Computed values

* Cd2Hg2SeTe3 (Cm): r2SCAN meta-GGA formation energy referenced to the Cm phases of Cd4SeTe3 and Hg4SeTe3 3.594 meV atom⁻¹